Relaxed structures from a DFT study of the etch step (*Ge)2(*GeH)Ge(OH) + HF(g) + HF(g) → (*Ge)2GeF(OH) + *GeH2 + HF(g) (HF breaking the Ge-Ge dimer bond, with a second HF as the proton's relay) on Ge(100)-(2×1), with one OH and one H on each dimer, and every OH on the same side of the row

They can include metastable forms, forms that only their symmetry keeps from distorting, and reference structures, such as a clean host or a free molecule. Many lattices were held, and may come from another functional. Learned potentials proposed many of the starting structures, and made any amorphous part.

A slab (2 F, 56 Ge, 26 H and 4 O atoms), relaxed in r2SCAN+rVV10 with the first 32 atoms held:
88
Lattice="11.3135 0 0 0 11.3135 0 0 0 27.5" pbc="T T F"
H 3.679 0.85 6.012
H 9.329 0.845 6
H 4.81 1.982 6.005
H 10.466 1.981 6.005
H 0.845 3.673 6
H 6.507 3.678 6.012
H 1.98 4.81 6.005
H 7.639 4.811 6.005
H 3.673 6.502 6
H 9.335 6.507 6.012
H 4.809 7.637 6.005
H 10.467 7.639 6.005
H 0.85 9.335 6.012
H 6.502 9.33 6
H 1.982 10.467 6.005
H 7.637 10.466 6.005
Ge 2.828 0 6.94
Ge 8.485 0 6.94
Ge 0 2.828 6.94
Ge 5.657 2.828 6.94
Ge 2.828 5.657 6.94
Ge 8.485 5.657 6.94
Ge 0 8.485 6.94
Ge 5.657 8.485 6.94
Ge 1.414 1.414 8.354
Ge 7.071 1.414 8.354
Ge 4.243 4.243 8.354
Ge 9.899 4.243 8.354
Ge 1.414 7.071 8.354
Ge 7.071 7.071 8.354
Ge 4.243 9.899 8.354
Ge 9.899 9.899 8.354
Ge 11.289 0.022 9.766
Ge 2.809 2.849 9.764
Ge 8.501 2.813 9.767
Ge 0.016 5.64 9.764
Ge 5.636 5.677 9.768
Ge 2.851 8.462 9.765
Ge 8.465 8.507 9.768
Ge 5.682 11.288 9.76
Ge 4.248 1.407 11.088
Ge 7.072 4.247 11.112
Ge 9.898 7.076 11.109
Ge 1.413 9.895 11.095
Ge 9.888 1.412 11.258
Ge 1.41 4.246 11.25
Ge 4.242 7.07 11.265
Ge 7.068 9.896 11.264
Ge 5.667 2.803 12.468
Ge 8.482 5.669 12.492
Ge 0.016 8.478 12.482
Ge 2.844 11.298 12.454
Ge 8.473 0.002 12.729
Ge 11.302 2.837 12.699
Ge 2.818 5.66 12.717
Ge 5.648 8.491 12.731
Ge 1.481 1.335 13.968
Ge 4.311 4.162 13.987
Ge 9.83 4.316 14.024
Ge 9.975 9.832 14.019
Ge 4.169 9.984 14.041
Ge 6.989 1.481 14.058
Ge 7.14 7.025 14.063
Ge 1.35 7.141 14.051
Ge 3.354 2.28 15.221
Ge 6.206 5.082 15.233
Ge 5.134 0.514 15.341
Ge 7.994 3.333 15.298
Ge 10.814 6.154 15.307
Ge 9.059 7.959 15.288
Ge 2.321 8.999 15.309
Ge 0.554 10.792 15.251
H 8.381 3.009 16.745
H 5.471 0.128 16.791
O 2.734 2.924 16.834
F 2.981 5.363 16.835
H 11.172 5.783 16.763
H 2.686 8.647 16.767
O 0.209 0.175 16.882
H 2.808 4.391 16.907
O 8.729 8.602 16.941
O 5.721 5.331 16.984
H 4.768 5.554 17.021
H 1.968 2.434 17.159
H 5.7 3.829 17.431
H 10.949 10.914 17.403
F 5.692 2.86 17.468
H 8.269 7.96 17.495

A slab (2 F, 56 Ge, 26 H and 4 O atoms), relaxed in r2SCAN+rVV10 with the first 32 atoms held:
88
Lattice="11.3135 0 0 0 11.3135 0 0 0 27.5" pbc="T T F"
H 3.679 0.85 6.012
H 9.329 0.845 6
H 4.81 1.982 6.005
H 10.466 1.981 6.005
H 0.845 3.673 6
H 6.507 3.678 6.012
H 1.98 4.81 6.005
H 7.639 4.811 6.005
H 3.673 6.502 6
H 9.335 6.507 6.012
H 4.809 7.637 6.005
H 10.467 7.639 6.005
H 0.85 9.335 6.012
H 6.502 9.33 6
H 1.982 10.467 6.005
H 7.637 10.466 6.005
Ge 2.828 0 6.94
Ge 8.485 0 6.94
Ge 0 2.828 6.94
Ge 5.657 2.828 6.94
Ge 2.828 5.657 6.94
Ge 8.485 5.657 6.94
Ge 0 8.485 6.94
Ge 5.657 8.485 6.94
Ge 1.414 1.414 8.354
Ge 7.071 1.414 8.354
Ge 4.243 4.243 8.354
Ge 9.899 4.243 8.354
Ge 1.414 7.071 8.354
Ge 7.071 7.071 8.354
Ge 4.243 9.899 8.354
Ge 9.899 9.899 8.354
Ge 11.29 0.022 9.766
Ge 2.83 2.842 9.767
Ge 8.506 2.804 9.768
Ge 0.002 5.651 9.764
Ge 5.632 5.68 9.768
Ge 2.849 8.458 9.764
Ge 8.472 8.485 9.772
Ge 5.678 11.306 9.756
Ge 4.285 1.434 11.132
Ge 7.07 4.245 11.103
Ge 1.408 9.886 11.093
Ge 1.42 4.256 11.208
Ge 9.88 7.05 11.159
Ge 7.072 9.9 11.214
Ge 9.896 1.411 11.264
Ge 4.239 7.068 11.269
Ge 2.865 11.286 12.436
Ge 5.707 2.856 12.54
Ge 8.455 5.605 12.544
Ge 0.001 8.487 12.504
Ge 0.017 2.867 12.664
Ge 2.79 5.652 12.706
Ge 5.662 8.52 12.683
Ge 8.461 11.288 12.696
Ge 1.481 1.328 13.913
Ge 4.25 4.155 14.026
Ge 7.145 7.072 14.007
Ge 9.961 9.85 14.049
Ge 4.175 9.962 14.029
Ge 7.035 1.457 14.053
Ge 9.863 4.281 14.055
Ge 1.335 7.136 14.058
Ge 3.343 2.216 15.213
Ge 0.593 10.798 15.225
Ge 5.161 0.487 15.307
Ge 5.581 5.745 15.307
Ge 10.798 6.158 15.326
Ge 9.039 7.957 15.294
Ge 2.33 8.99 15.3
Ge 8.665 2.651 15.413
H 9.719 1.592 15.774
O 4.5 6.897 16.122
H 3.772 6.398 16.537
F 6.445 4.962 16.636
H 8.093 3.223 16.704
H 5.479 0.141 16.776
F 2.467 5.15 16.834
H 11.124 5.817 16.792
H 2.621 8.728 16.789
O 0.408 0.239 16.868
O 2.752 2.713 16.892
H 2.544 4.168 16.934
O 8.639 8.544 16.949
H 2.011 2.149 17.165
H 8.141 7.885 17.448
H 11.265 10.974 17.49

A slab (2 F, 56 Ge, 26 H and 4 O atoms), relaxed in r2SCAN+rVV10 with the first 32 atoms held:
88
Lattice="11.3135 0 0 0 11.3135 0 0 0 27.5" pbc="T T F"
H 3.679 0.85 6.012
H 9.329 0.845 6
H 4.81 1.982 6.005
H 10.466 1.981 6.005
H 0.845 3.673 6
H 6.507 3.678 6.012
H 1.98 4.81 6.005
H 7.639 4.811 6.005
H 3.673 6.502 6
H 9.335 6.507 6.012
H 4.809 7.637 6.005
H 10.467 7.639 6.005
H 0.85 9.335 6.012
H 6.502 9.33 6
H 1.982 10.467 6.005
H 7.637 10.466 6.005
Ge 2.828 0 6.94
Ge 8.485 0 6.94
Ge 0 2.828 6.94
Ge 5.657 2.828 6.94
Ge 2.828 5.657 6.94
Ge 8.485 5.657 6.94
Ge 0 8.485 6.94
Ge 5.657 8.485 6.94
Ge 1.414 1.414 8.354
Ge 7.071 1.414 8.354
Ge 4.243 4.243 8.354
Ge 9.899 4.243 8.354
Ge 1.414 7.071 8.354
Ge 7.071 7.071 8.354
Ge 4.243 9.899 8.354
Ge 9.899 9.899 8.354
Ge 11.288 0.026 9.765
Ge 2.827 2.844 9.769
Ge 8.503 2.809 9.772
Ge 0.003 5.648 9.761
Ge 5.632 5.681 9.766
Ge 2.851 8.46 9.764
Ge 8.47 8.487 9.77
Ge 5.674 11.309 9.757
Ge 4.278 1.434 11.134
Ge 7.065 4.251 11.109
Ge 9.886 7.052 11.148
Ge 1.414 9.896 11.088
Ge 1.412 4.252 11.211
Ge 7.069 9.902 11.212
Ge 9.899 1.418 11.266
Ge 4.244 7.07 11.268
Ge 2.852 11.297 12.448
Ge 5.701 2.855 12.543
Ge 8.467 5.613 12.541
Ge 0.012 8.484 12.482
Ge 0.023 2.86 12.68
Ge 2.787 5.656 12.698
Ge 5.667 8.521 12.689
Ge 8.461 11.29 12.686
Ge 1.491 1.336 13.952
Ge 7.031 1.45 14.048
Ge 4.212 4.127 14.025
Ge 1.341 7.145 14.048
Ge 7.178 7.086 14.017
Ge 9.974 9.846 14.01
Ge 4.175 9.973 14.028
Ge 9.868 4.285 14.058
Ge 5.553 5.745 15.239
Ge 0.572 10.791 15.227
Ge 5.153 0.5 15.309
Ge 3.323 2.23 15.305
Ge 10.812 6.162 15.325
Ge 9.072 7.988 15.313
Ge 2.323 8.998 15.297
Ge 8.653 2.659 15.405
H 9.702 1.611 15.811
O 4.381 6.809 16.066
H 8.055 3.248 16.678
F 6.396 5.03 16.687
H 5.509 0.115 16.761
H 11.191 5.801 16.777
H 4.814 7.338 16.753
H 2.614 8.729 16.786
O 0.296 0.141 16.887
O 8.734 8.648 16.941
O 2.794 2.69 16.954
H 2.089 2.095 17.248
H 8.1 8.101 17.433
H 11.063 10.867 17.424
H 6.622 6.198 17.665
F 6.667 7.079 18.037

A slab (2 F, 56 Ge, 26 H and 4 O atoms), relaxed in r2SCAN+rVV10 with the first 32 atoms held:
88
Lattice="11.3135 0 0 0 11.3135 0 0 0 27.5" pbc="T T F"
H 3.679 0.85 6.012
H 9.329 0.845 6
H 4.81 1.982 6.005
H 10.466 1.981 6.005
H 0.845 3.673 6
H 6.507 3.678 6.012
H 1.98 4.81 6.005
H 7.639 4.811 6.005
H 3.673 6.502 6
H 9.335 6.507 6.012
H 4.809 7.637 6.005
H 10.467 7.639 6.005
H 0.85 9.335 6.012
H 6.502 9.33 6
H 1.982 10.467 6.005
H 7.637 10.466 6.005
Ge 2.828 0 6.94
Ge 8.485 0 6.94
Ge 0 2.828 6.94
Ge 5.657 2.828 6.94
Ge 2.828 5.657 6.94
Ge 8.485 5.657 6.94
Ge 0 8.485 6.94
Ge 5.657 8.485 6.94
Ge 1.414 1.414 8.354
Ge 7.071 1.414 8.354
Ge 4.243 4.243 8.354
Ge 9.899 4.243 8.354
Ge 1.414 7.071 8.354
Ge 7.071 7.071 8.354
Ge 4.243 9.899 8.354
Ge 9.899 9.899 8.354
Ge 5.676 0 9.756
Ge 11.288 0.022 9.765
Ge 2.831 2.844 9.767
Ge 8.5 2.804 9.772
Ge 0.007 5.651 9.761
Ge 5.63 5.68 9.768
Ge 2.846 8.458 9.765
Ge 8.472 8.488 9.769
Ge 4.286 1.442 11.137
Ge 7.056 4.241 11.11
Ge 9.889 7.058 11.148
Ge 1.409 9.894 11.09
Ge 1.42 4.254 11.208
Ge 7.071 9.909 11.21
Ge 9.891 1.408 11.265
Ge 4.238 7.066 11.268
Ge 2.86 11.294 12.431
Ge 8.468 5.603 12.52
Ge 11.306 8.503 12.5
Ge 5.69 2.864 12.573
Ge 0.024 2.856 12.655
Ge 2.79 5.651 12.71
Ge 5.656 8.531 12.672
Ge 8.443 11.3 12.707
Ge 1.499 1.343 13.912
Ge 9.867 4.272 14.033
Ge 7.174 7.088 13.972
Ge 1.336 7.152 14.04
Ge 4.178 9.983 14.022
Ge 7.009 1.455 14.084
Ge 4.199 4.129 14.075
Ge 9.953 9.862 14.055
Ge 5.566 5.775 15.237
Ge 0.587 10.819 15.214
Ge 5.126 0.501 15.339
Ge 3.284 2.216 15.336
Ge 10.815 6.143 15.3
Ge 9.061 7.95 15.294
Ge 2.317 9.009 15.283
Ge 8.672 2.653 15.404
H 9.728 1.596 15.761
O 4.383 6.841 16.049
H 4.812 7.497 16.613
H 8.17 3.26 16.708
F 6.456 5.127 16.679
H 5.475 0.063 16.774
H 11.168 5.793 16.762
H 2.61 8.746 16.775
O 0.395 0.244 16.863
O 2.597 2.586 16.942
O 8.626 8.479 16.964
H 1.872 1.964 17.119
H 5.955 3.696 17.158
F 5.618 2.819 17.264
H 8.451 7.719 17.532
H 11.293 10.959 17.495

A slab (2 F, 56 Ge, 26 H and 4 O atoms), relaxed in r2SCAN+rVV10 with the first 32 atoms held:
88
Lattice="11.3135 0 0 0 11.3135 0 0 0 27.5" pbc="T T F"
H 3.679 0.85 6.012
H 9.329 0.845 6
H 4.81 1.982 6.005
H 10.466 1.981 6.005
H 0.845 3.673 6
H 6.507 3.678 6.012
H 1.98 4.81 6.005
H 7.639 4.811 6.005
H 3.673 6.502 6
H 9.335 6.507 6.012
H 4.809 7.637 6.005
H 10.467 7.639 6.005
H 0.85 9.335 6.012
H 6.502 9.33 6
H 1.982 10.467 6.005
H 7.637 10.466 6.005
Ge 2.828 0 6.94
Ge 8.485 0 6.94
Ge 0 2.828 6.94
Ge 5.657 2.828 6.94
Ge 2.828 5.657 6.94
Ge 8.485 5.657 6.94
Ge 0 8.485 6.94
Ge 5.657 8.485 6.94
Ge 1.414 1.414 8.354
Ge 7.071 1.414 8.354
Ge 4.243 4.243 8.354
Ge 9.899 4.243 8.354
Ge 1.414 7.071 8.354
Ge 7.071 7.071 8.354
Ge 4.243 9.899 8.354
Ge 9.899 9.899 8.354
Ge 11.291 0.028 9.764
Ge 2.806 2.846 9.77
Ge 8.507 2.823 9.769
Ge 0.017 5.623 9.762
Ge 5.638 5.679 9.766
Ge 2.861 8.468 9.76
Ge 8.461 8.507 9.765
Ge 5.664 11.293 9.766
Ge 4.23 1.41 11.116
Ge 7.08 4.261 11.115
Ge 9.884 7.049 11.088
Ge 1.436 9.916 11.085
Ge 9.911 1.438 11.26
Ge 1.405 4.231 11.267
Ge 4.247 7.073 11.26
Ge 7.061 9.901 11.254
Ge 0.044 8.445 12.397
Ge 2.798 0.02 12.52
Ge 5.681 2.812 12.458
Ge 8.477 5.679 12.524
Ge 8.473 0.027 12.681
Ge 2.832 5.647 12.701
Ge 5.653 8.493 12.734
Ge 11.308 2.837 12.768
Ge 9.987 9.812 13.861
Ge 7.016 1.494 14.04
Ge 4.318 4.153 13.976
Ge 1.35 7.129 14.006
Ge 4.17 9.985 14.036
Ge 1.473 1.369 14.134
Ge 9.819 4.328 14.073
Ge 7.123 7.033 14.101
Ge 9.097 8.008 15.22
Ge 0.509 10.679 15.209
Ge 5.174 0.505 15.313
Ge 3.428 2.3 15.315
Ge 7.958 3.355 15.323
Ge 6.159 5.109 15.279
Ge 10.815 6.186 15.304
Ge 2.331 8.965 15.287
F 0.499 3.297 16.608
H 5.553 0.128 16.76
H 8.297 2.984 16.773
H 11.172 5.919 16.778
H 2.644 8.609 16.755
O 8.99 8.864 16.837
O 5.655 5.581 16.94
O 11.105 10.828 16.928
O 3.196 2.846 17.006
H 10.377 10.176 17.028
H 11.229 2.642 17.056
H 2.264 3.106 17.112
H 10.72 0.686 17.338
H 5.023 4.937 17.29
F 10.421 1.655 17.642
H 8.673 8.3 17.552

A slab (2 F, 56 Ge, 26 H and 4 O atoms), relaxed in r2SCAN+rVV10 with the first 32 atoms held:
88
Lattice="11.3135 0 0 0 11.3135 0 0 0 27.5" pbc="T T F"
H 3.679 0.85 6.012
H 9.329 0.845 6
H 4.81 1.982 6.005
H 10.466 1.981 6.005
H 0.845 3.673 6
H 6.507 3.678 6.012
H 1.98 4.81 6.005
H 7.639 4.811 6.005
H 3.673 6.502 6
H 9.335 6.507 6.012
H 4.809 7.637 6.005
H 10.467 7.639 6.005
H 0.85 9.335 6.012
H 6.502 9.33 6
H 1.982 10.467 6.005
H 7.637 10.466 6.005
Ge 2.828 0 6.94
Ge 8.485 0 6.94
Ge 0 2.828 6.94
Ge 5.657 2.828 6.94
Ge 2.828 5.657 6.94
Ge 8.485 5.657 6.94
Ge 0 8.485 6.94
Ge 5.657 8.485 6.94
Ge 1.414 1.414 8.354
Ge 7.071 1.414 8.354
Ge 4.243 4.243 8.354
Ge 9.899 4.243 8.354
Ge 1.414 7.071 8.354
Ge 7.071 7.071 8.354
Ge 4.243 9.899 8.354
Ge 9.899 9.899 8.354
Ge 11.292 0.025 9.761
Ge 2.809 2.848 9.766
Ge 8.496 2.822 9.771
Ge 0.022 5.63 9.763
Ge 5.636 5.68 9.768
Ge 2.861 8.457 9.76
Ge 8.466 8.502 9.766
Ge 5.675 11.293 9.763
Ge 4.242 1.414 11.103
Ge 7.066 4.258 11.125
Ge 9.899 7.061 11.099
Ge 1.428 9.901 11.078
Ge 9.896 1.424 11.249
Ge 1.417 4.241 11.262
Ge 4.249 7.068 11.27
Ge 7.063 9.892 11.253
Ge 0.034 8.468 12.433
Ge 5.65 2.827 12.486
Ge 8.484 5.675 12.509
Ge 2.834 11.304 12.47
Ge 8.481 0.001 12.689
Ge 0.001 2.827 12.717
Ge 2.835 5.65 12.727
Ge 5.663 8.483 12.739
Ge 9.998 9.833 13.935
Ge 1.492 1.342 14.014
Ge 6.984 1.456 14.02
Ge 9.851 4.324 14.04
Ge 1.355 7.146 14.02
Ge 4.167 9.971 14.035
Ge 4.307 4.164 14.054
Ge 7.153 7.026 14.09
Ge 7.958 3.34 15.237
Ge 0.526 10.773 15.237
Ge 5.133 0.507 15.314
Ge 3.35 2.287 15.304
Ge 6.172 5.126 15.31
Ge 10.82 6.187 15.3
Ge 9.093 8.013 15.261
Ge 2.31 8.999 15.298
H 8.311 2.858 16.692
H 5.526 0.128 16.758
H 11.202 5.832 16.753
H 2.668 8.626 16.752
O 8.902 8.772 16.884
O 0.021 11.306 16.883
O 2.854 2.781 16.955
O 5.613 5.472 16.969
H 10.679 10.687 17.235
H 2.199 2.169 17.314
H 6.324 5.865 17.497
H 8.645 8.107 17.539
H 9.016 3.669 17.668
F 8.07 6.372 18.158
F 9.382 4.251 18.331
H 8.607 5.595 18.288

A slab (1 F, 56 Ge, 25 H and 4 O atoms), relaxed in r2SCAN+rVV10 with the first 32 atoms held:
86
Lattice="11.3135 0 0 0 11.3135 0 0 0 27.5" pbc="T T F"
H 3.679 0.85 6.012
H 9.329 0.845 6
H 4.81 1.982 6.005
H 10.466 1.981 6.005
H 0.845 3.673 6
H 6.507 3.678 6.012
H 1.98 4.81 6.005
H 7.639 4.811 6.005
H 3.673 6.502 6
H 9.335 6.507 6.012
H 4.809 7.637 6.005
H 10.467 7.639 6.005
H 0.85 9.335 6.012
H 6.502 9.33 6
H 1.982 10.467 6.005
H 7.637 10.466 6.005
Ge 2.828 0 6.94
Ge 8.485 0 6.94
Ge 0 2.828 6.94
Ge 5.657 2.828 6.94
Ge 2.828 5.657 6.94
Ge 8.485 5.657 6.94
Ge 0 8.485 6.94
Ge 5.657 8.485 6.94
Ge 1.414 1.414 8.354
Ge 7.071 1.414 8.354
Ge 4.243 4.243 8.354
Ge 9.899 4.243 8.354
Ge 1.414 7.071 8.354
Ge 7.071 7.071 8.354
Ge 4.243 9.899 8.354
Ge 9.899 9.899 8.354
Ge 11.291 0.021 9.764
Ge 2.828 2.845 9.769
Ge 8.502 2.805 9.77
Ge 0.006 5.649 9.764
Ge 5.63 5.682 9.766
Ge 2.848 8.457 9.764
Ge 8.475 8.483 9.769
Ge 5.677 11.309 9.758
Ge 4.282 1.438 11.134
Ge 7.062 4.245 11.104
Ge 1.409 9.889 11.092
Ge 1.421 4.257 11.216
Ge 9.886 7.052 11.152
Ge 7.074 9.899 11.21
Ge 9.897 1.411 11.261
Ge 4.24 7.068 11.269
Ge 2.858 11.293 12.436
Ge 8.462 5.604 12.531
Ge 0.001 8.489 12.499
Ge 5.696 2.863 12.552
Ge 0.018 2.86 12.666
Ge 2.8 5.651 12.716
Ge 5.665 8.52 12.68
Ge 8.462 11.286 12.69
Ge 1.495 1.342 13.921
Ge 7.028 1.448 14.043
Ge 9.858 4.273 14.047
Ge 1.341 7.146 14.049
Ge 7.159 7.069 13.997
Ge 9.964 9.852 14.045
Ge 4.175 9.969 14.021
Ge 4.235 4.14 14.066
Ge 0.583 10.815 15.217
Ge 5.148 0.498 15.3
Ge 3.312 2.223 15.3
Ge 5.572 5.761 15.304
Ge 10.808 6.15 15.307
Ge 9.052 7.955 15.291
Ge 2.318 9.008 15.293
Ge 8.608 2.69 15.416
H 9.64 1.666 15.915
O 4.336 6.854 16.008
H 7.944 3.348 16.621
H 5.505 0.111 16.752
F 6.407 5.198 16.757
H 11.161 5.801 16.77
H 4.664 7.282 16.808
H 2.6 8.759 16.789
O 0.362 0.224 16.868
O 2.735 2.608 16.953
O 8.641 8.504 16.96
H 2.014 2.002 17.183
H 8.369 7.759 17.509
H 11.207 10.945 17.469
